Computed values

Crystal  Symmetry  Theory  Result
Pb2MgSSe2  P-3m1  MS2  average electron effective mass 0.27 m_e
Ba3Ca3Bi2SbH3  R32  r2SCAN  average volume per atom 29.2 Å^3/atom